Computed values

According to PBEsol, Pb₂ZnF₆ (space group I4/mmm) has a 50th-percentile optical transition energy of 7.726 eV and a hole eff. mass (directional harmonic avg.) of 1.132 m_0.
According to TM, cubic Si₃N₄ (+1.5% (111) biaxial strain) has a 50th-percentile optical transition energy of 9.971 eV, a strain energy per atom of 9.027 meV/atom and a mean in-plane stress (negative in compression) of 11.74 GPa.
At the r2SCAN+D3(BJ) level, AgNbS3 (space group P21/m) shows a 50th-percentile optical transition energy of 2.544 eV.
At the rev-vdW-DF2 level, RuO₄ (space group C2/c) (+0.75% [100] uniaxial strain) shows a 50th-percentile optical transition energy of 4.316 eV, a strain energy per atom of -0.037 meV/atom and a uniaxial stress σ (positive in tension) of 0.160 GPa.